DFT results

A Ga atom (bonded to 5 O; 3.54 Å from the defect) at interstitial H (charge -1; as a hydroxyl; nearest metals In at 2.8 Å, In at 2.8 Å, In at 2.9 Å, In at 3.0 Å and In at 3.1 Å) in amorphous indium gallium zinc oxide with an atomic ratio of In:Ga:Zn = 2:1:1 was studied in HSE06 on r2SCAN geometries (remark: such values missed their lab check; a learned potential made the glass; it may ionize in a larger cell; metals trap two of the electrons, and in HSE06 such forms are almost never as stable as charge +1; includes a lasting rearrangement of the glass), where its C_Q (e²qQ/h) of ⁷¹Ga equals -12.1 MHz.
Within RPBE//rev-vdW-DF2, the reaction RhH(PF3)4* → RhH(PF3)3* + PF3* on Rh(111) precovered with 5.1 P per nm² (1.57 nm² cell) (remark: the reactant is unbound in this method, so this means little) is found to have a barrier height from the adsorbed reactant to the transition state of 1.18 eV.
A C atom (in C12H27HfO3; bonded to 3 H and C; one of 9 alike) of the adsorbed product of the step O-H* + Hf(OtBu)4 → O-Hf(OtBu)3* + tBuOH on hydroxylated α-Al2O3(0001) termination with 15.3 μ-OH/nm² (coverage 0.73 per nm²) was studied in r2SCAN+rVV10 (remark: the product may have lower forms), where its interatomic distance between bonded C and H atoms equals 1.09 angstrom, its C-C bond distance equals 1.53 angstrom and its height relative to the topmost heavy atom of the surface before adsorption equals 3.2 angstrom.
an isolated Re atom on H–Si(111) with one H bonded to every outermost Si atom (including any reaction with the surface) was studied in r2SCAN+rVV10 (remark: this method missed its lab check; it reacts with the surface, and a lower structure may well be missing), where its single-atom adsorption strength relative to the gas-phase atom (higher = more strongly bound) equals 4.44 eV.